CdAgNaSeS (space group P3m1, trigonal), (1,1) superlattice | DFT (PBEsol) | calculated band gap 0.00 eV
HfGeN2O (space group I4mm, tetragonal) | HSE06 hybrid DFT | calculated band gap 1.16 eV
mercury cadmium sulfide (HgCdS2) (space group Cm, monoclinic) | HSE06 hybrid DFT | calculated band gap 1.22 eV
cadmium zinc sulfide (CdZn5S6) (space group R3, rhombohedral) | CAM-B3LYP | calculated band gap 5.83 eV
Mo6MgCd (space group P-4m2), 2 + 2 superlattice | HSE06 hybrid DFT | calculated band gap 0.00 eV
bct In | DFT-LDA | calculated band gap 0.00 eV [lab value: band gap 0 eV (a metal, no gap)]
intermetallic Hf2CoPd (space group Amm2, orthorhombic) | OFR2 | calculated band gap 0.00 eV
CeS2 (space group Fm-3m) | B3PW91 | calculated band gap 2.08 eV
ZrHfTeSe (space group Pm, monoclinic), (1,1) superlattice | vdW-DF-cx | calculated band gap 0.00 eV
FeNiPd3Au (space group Pmmm), 1 + 1 superlattice | r2SCAN meta-GGA | calculated band gap 0.00 eV
GaVO4 (space group P2/c) | HSE06 hybrid DFT | calculated band gap 2.90 eV
manganese cobalt nitride (MnCoN2) (space group P-4m2, tetragonal), (1,1) superlattice | HSE03 | calculated band gap 0.00 eV